With r²SCAN, we obtain for a ruthenium substitutional on indium in c-indium(III) oxide (In site, CN = 6 (O), d_avg = 2.18 Å, M = 3 μB (q = +2), 2 μB (q = +1)) (remark: the host also self-traps holes; such barriers missed their lab check, and real ones can be far lower) a classical capture barrier from the configuration-coordinate curves (hole capture at charge +1) of 0.06 eV and a Marcus capture barrier (hole capture at charge +1) of 0.05 eV.